Crystal & System & Functional & Remark & Core-level C 1s binding-energy shift (relative to C bonded to 2 N and C in gaseous HMe-amd) [eV] \\
\hline
(101) face of alpha-cristobalite SiO2 carrying 4.9 hydroxyls per square nanometre as single silanols & C atom (in C4H11N2, which has no bond to the surface; bonded to 2 N and C) of reacted N,N'-dimethylacetamidine (turned into C4H11N2 (with H from the slab, with no bond to the surface)), coverage = 0.61/nm2 & PBEsol ΔSCF on r²SCAN+rVV10 geometries & not checked against measurements; other products may be lower; less sure, as electrons probably drifted into a level that the hole pulls down & 1.61 \\